{"compound": "ZrGa2", "space_group": "Cmmm", "system": "(010) surface, 13.0 Å film", "method": "MACE-MPA-0 (machine-learned potential)", "γ_surf [J/m²]": 1.3}
{"compound": "NiCoFe2(110) surface", "space_group": "Pmmm", "system": "4.0 Å thick film", "method": "MEAM (force field)", "γ_surf [J/m²]": 2.1}
{"compound": "ZnZr2(100) surface", "space_group": "I4/mmm", "system": "4.9 Å thick film", "method": "DFT-PBE", "γ_surf [J/m²]": 1.6}
{"compound": "rutile (TiO2)", "system": "(110) face, 6.5 Å thick film", "observed": "TiO2 (rutile, P42/mnm): mean surface energy = 2.2 J/m² (anhydrous surface)", "method": "SevenNet-l3i5+D3(BJ) (machine-learned potential)", "γ_surf [J/m²]": 0.7}
{"compound": "NbSiAs", "space_group": "P4/nmm", "system": "(100) surface, 7.0 Å film", "method": "DFT-r2SCAN", "remark": "doubtful: it includes the strain energy of another functional's geometry", "γ_surf [J/m²]": 2.0}
{"compound": "ZnCd2Te3(11-20) surface", "space_group": "P3m1", "system": "6.9 Å thick film", "method": "DFT (LDA)", "remark": "doubtful: it includes the strain energy of another functional's geometry", "γ_surf [J/m²]": 0.4}
{"compound": "AgBa2Sb(110) surface", "space_group": "Fm-3m", "system": "5.8 Å thick film", "method": "DFT-PBEsol", "γ_surf [J/m²]": 0.5}
{"compound": "Al2Ga2Sr(010) surface", "space_group": "C2/m", "system": "8.8 Å thick film", "method": "PET-OMat-S (machine-learned potential)", "γ_surf [J/m²]": 0.7}
{"compound": "hawleyite (CdS)", "system": "(110) face, 6.2 Å thick film", "method": "PET-MAD-S 1.6 (machine-learned potential)", "γ_surf [J/m²]": 0.5}
{"compound": "CoAl5", "space_group": "P2/m", "system": "(001) surface, 19.4 Å film", "method": "DFT-PBE", "remark": "doubtful: it includes the strain energy of another functional's geometry", "γ_surf [J/m²]": 0.9}
{"compound": "L12 Pd3Fe", "space_group": "Pm-3m", "system": "(111) surface, 8.8 Å film", "method": "SevenNet-l3i5 (machine-learned potential)", "γ_surf [J/m²]": 1.3}
{"compound": "Ru2NbTa(110) surface", "space_group": "P4/mmm", "system": "6.5 Å thick film", "method": "DFT-r2SCAN", "remark": "doubtful: it includes the strain energy of another functional's geometry", "γ_surf [J/m²]": 2.6}
{"compound": "MoHfN2(11-20) surface", "space_group": "P-6m2", "system": "5.9 Å thick film", "method": "DFT (LDA)", "remark": "doubtful: it includes the strain energy of another functional's geometry", "γ_surf [J/m²]": 2.8}
{"compound": "Pd2SiGe", "space_group": "Pmc21", "system": "(010) surface, 12.3 Å film", "method": "PET-OMat-S (machine-learned potential)", "γ_surf [J/m²]": 1.3}
{"compound": "SnSiO4(010) surface", "space_group": "Cmmm", "system": "12.9 Å thick film", "method": "PET-OMAD-S (machine-learned potential)", "γ_surf [J/m²]": 1.2}
{"compound": "AlAs(110) surface", "system": "22.3 Å thick film", "method": "LAK", "remark": "doubtful: it includes the strain energy of another functional's geometry", "γ_surf [J/m²]": 0.9}